DFT results

With hybrid DFT (HSE06), we obtain for an ultrathin sheet of S$_2$Se$_2$SnZr [Pm] (1 layer) (remark: doubtful) an ionization potential of 6.67 eV.
Calculations on Pb$_3$SSe$_4$Sn$_2$ [R3m] with MACE-MPA-0 (machine-learned potential) yield a volume per atom of 28.6 Å^3/atom.